monoclinic ordered BiTe₀.₅S₂.₅ [P2₁/m, monoclinic] was studied in HSE06, where its theoretical energy band gap equals 2.2 eV.
orthorhombic strontium tellurate (SrTeO₄) [Pbcn, orthorhombic] was studied in HSE06, where its theoretical energy band gap equals 4.4 eV.
Within HSE06, rhombohedral ordered Sb₂Te₁.₅Se₁.₅ [R3m, rhombohedral] is found to have a theoretical energy band gap of 0.2 eV. Experiment gives Sb2Te1.5Se1.5 (alloy) an optical gap of 0.09 eV (optical properties).
cubic cesium lead bromide (Cs₂PbBr₆) [Fm3̄m, cubic] was studied in HSE06, where its theoretical energy band gap equals 1.1 eV.